[ωB97X-D3(BJ)] gaseous CrO2Et2, name: diethyldioxochromium: Hirshfeld charge of the chromium atom = 0.69 e, Hirshfeld charge per O atom = -0.33 e, Hirshfeld charge of each ethyl fragment = -0.02 e